bare (0001)-oriented cobalt surface, Cl atom (in Cl2Mo; bonded to Mo, and to Co of the surface; one of 2 alike) of the adsorbed product of the step MoCl3* → MoCl2* + Cl* (earlier: MoCl5 dissociates at its bond to Cl, then the fragment gives Cl to the face), coverage 1.19 per nm² by RPBE ΔSCF on r2SCAN+rVV10 geometries (remark: not checked against measurements; the product may have lower forms) → Cl 2p3/2 binding energy shift relative to Cl bonded to H in gas-phase HCl (work function of the adsorbate-free surface added) -3.96 eV
am-HfO<sub>2</sub> with a surface F concentration of 6.7 at./nm², Cl atom (bonded to B) of intact adsorbed BCl3, coverage 0.84 per nm² by HSE06 ΔSCF on r2SCAN+rVV10 geometries (remark: not checked against measurements; one small patch, and a learned potential made the glass; the surface is metastable, as it has a lower form) → ΔBE(Cl 2p3/2) vs. Cl bonded to B in BCl<sub>3</sub>(g) -2.34 eV
hydroxylated wurtzite ZnO(0001) with a bridging OH density of 5.6 × 10¹⁴ cm⁻², Cl atom (in ClF2; bonded to 2 F, and to O of the surface) of reacted ClF3 (split into ClF2 (on O and Zn) and F (on Zn)), coverage 0.92 per nm² by r2SCAN ΔSCF on r2SCAN+rVV10 geometries (remark: not checked against measurements; the slab has an unscreened polarization field; other products may be lower; less sure, as electrons probably drifted into a level that the hole pulls down) → Cl 2p3/2 core-level shift with respect to Cl bound to 3 F atoms in gaseous ClF<sub>3</sub> -6.22 eV, final-state contribution to the Cl 2p3/2 core-level shift relative to Cl bonded to 3 F in gas-phase ClF<sub>3</sub> -3.24 eV
hydroxylated monoclinic ZrO<sub>2</sub>(001) surface (7.5 bridging OH/nm²), Cl atom (bonded to Zr of the surface; accepting an H bond from O) of reacted SiMe3Cl (split into C3H9Si (on O) and Cl (on Zr)), coverage 0.93 per nm² by r2SCAN ΔSCF on r2SCAN+rVV10 geometries (remark: not checked against measurements; other products may be lower) → Cl 2p3/2 XPS chemical shift from Cl bound to Si in gas-phase chlorotrimethylsilane (TMSCl) -2.69 eV, initial-state part of the Cl 2p3/2 shift (relative to Cl bonded to Si in gaseous SiMe3Cl) -1.10 eV, final-state (screening) part of the Cl 2p3/2 shift (relative to Cl bonded to Si in gaseous SiMe3Cl) -1.59 eV